Calculated properties

According to r²SCAN, intermetallic NiRu2Ir9 (P4/mmm) has a resistivity times mean free path along worst axis of 12.4 ×10⁻¹⁶ Ω m² and a spin polarisation of current of -12 %.
According to r2SCAN+rVV10, C5H8N4O4 (Cc) has a calculated least direct gap of 3.81 eV.